DFT results

| crystal | space group | system | theory | remark | calculated E_gap [eV] |
|---|---|---|---|---|---|
| (100)-oriented AlRh3 surface | I4/mmm | 7.6 Å film | DFT-HSE06 | - | 0.00 |
| NbTaO5 | Cm | - | DFT-r2SCAN | doubtful: it relaxed to a cell whose proportions differ from the given one's by over 8% | 3.26 |
| (10-10)-oriented americium(III) chloride surface | P63/m | 12.7 Å film | DFT-HSE06 | doubtful | 2.76 |
| Mg3Ir2PdIn3 | - | (10-10) film, about 13 Å thick (on the ordered crystal's own axes), with Al for the outermost In | DFT-HSE06 | - | 0.00 |